DFT results

Calculations on rocksalt ScS in Fm3̄m (compare: structure) with BEEF-vdW against the same structure relaxed again yield a ΔE(BEEF-vdW) vs. the trial's reported lower-lying structure of 17 meV per atom.
Calculations on B2 RuSi (compare: structure) with BEEF-vdW against the same structure relaxed again yield a ΔE(BEEF-vdW) vs. the trial's reported lower-lying structure of -1 meV per atom.
With BEEF-vdW against the same structure relaxed again, we obtain for Heusler AlZrPd₂ in Fm3̄m (compare: structure) a ΔE(BEEF-vdW) vs. the trial's reported lower-lying structure of -16 meV per atom.